Simulation summary

Q: What does PBE give for a (100)-oriented slab of SnO2 (thickness ≈ 7 Å)?
A: The E_vac − E_CBM is 6.44 eV.

Q: What does PBEsol give for a (110) film of BaS (about 11 Å thick, with Pb for the outermost Ba)?
A: The E_vac − E_CBM is 4.63 eV.

Q: What does LDA give for a two-dimensional structure of Ge2Sb4SeTe7 [Cm] (1-layer slab) (remark: doubtful)?
A: The E_vac − E_CBM is 4.98 eV.

Q: What does PBE give for the (11-20) surface of α-GeTe [R3m] (8.5 Å film)?
A: The E_vac − E_CBM is 4.07 eV.
When GeTe (R3m) is measured, the electron affinity is 4.2 eV (2e+20 carriers per cm³, from Al-Al2O3-GeTe junction, tunnelling).

Q: What does PBE give for the (110) facet of anatase-type ZrO2 (4.2-Å-thick slab)?
A: The E_vac − E_CBM is 2.36 eV.
As measured, ZrO2 (phase not stated) has an electron affinity of 2.5 eV.

Task: estimate the PBEsol result for the (100) facet of RbKS3 [Cmc21] (7.4-Å-thick slab).
Answer: E_vac − E_CBM 2.90 eV

Task: estimate the HSE06@PBE result for the (11-20) facet of GaAl2As2P [P3m1] (5.9-Å-thick slab).
Answer: E_vac − E_CBM 4.71 eV

Task: estimate the r2SCAN result for the (11-20) surface of HgZn4Se3Te2 [R3m] (4.2 Å film).
Answer: E_vac − E_CBM 3.29 eV

Task: estimate the PBE result for the (100) facet of α-cristobalite SiO2 [P41212] (5.1-Å-thick slab).
Answer: E_vac − E_CBM 2.82 eV
Measurements on SiO2 (phase not stated) find an electron affinity of 0.9 eV.

Q: What does PBEsol give for the (10-10) facet of 2H-SiC [P63mc] (slab thickness 8.0 Å, H-passivated)?
A: The E_vac − E_CBM is 2.15 eV.

Q: What does PBEsol+D3 give for the (100) facet of Na2MgCl4 [Pbam] (10.3-Å-thick slab)?
A: The E_vac − E_CBM is 2.42 eV.

Task: estimate the PBE+D3(BJ) result for a sheet of AuAlSe2 [Pmn21] (3 layers) (remark: doubtful).
Answer: E_vac − E_CBM 4.63 eV

Q: What does PBEsol give for a two-dimensional structure of GeSb2Te4 (remark: doubtful)?
A: The E_vac − E_CBM is 4.94 eV.

Task: estimate the PBE result for the (100) facet of GaAlP2 [P-4m2] (17.5-Å-thick slab).
Answer: E_vac − E_CBM 4.35 eV

Q: What does PBEsol give for the (001) facet of WRuO4 [P-421m] (17.0-Å-thick slab)?
A: The E_vac − E_CBM is 5.22 eV.

Q: What does PBEsol give for the (001) facet of Zr2N2O [Pnma] (4.2-Å-thick slab)?
A: The E_vac − E_CBM is 3.34 eV.

Task: estimate the HSEsol result for the (11-20) facet of CuPt-ordered GaAlAs2 (10.2-Å-thick slab).
Answer: E_vac − E_CBM 4.22 eV

Q: What does PBEsol give for the (11-20) surface of SnCd2Se2Te [P3m1] (4.2 Å film)?
A: The E_vac − E_CBM is 3.42 eV.

Task: estimate the PBE result for the (110) facet of chalcopyrite MgSiN2 (11.4-Å-thick slab).
Answer: E_vac − E_CBM 2.61 eV

Q: What does HSE06@PBE give for a sheet of 3R-MoS2 [R3m] (1 layer) (remark: doubtful: the step to a band edge, which was taken from another method's bands, may not hold here)?
A: The E_vac − E_CBM is 3.81 eV.
Experiment gives MoS2 (P63/mmc) an electron affinity of 4 eV.

Task: estimate the HSE06 result for a sheet of NaSbSeTe [Pmn21] (2 layers) (remark: doubtful: the k-mesh, or the interpolation on it, may be too coarse).
Answer: E_vac − E_CBM 4.65 eV

Task: estimate the HSE06 result for a (11-20)-oriented slab of ScAlN2 (film thickness ~9 Å, {110}-oriented with respect to the parent cubic axes, In in place of the outermost Al).
Answer: E_vac − E_CBM 2.89 eV

Task: estimate the PBE result for the (11-20) surface of Rb4IrAuC4 [P-3m1] (5.5 Å film).
Answer: E_vac − E_CBM 0.83 eV

Task: estimate the HSE06@PBE result for the (11-20) facet of high-pressure rhombohedral KO3Cl (14.3-Å-thick slab).
Answer: E_vac − E_CBM 0.76 eV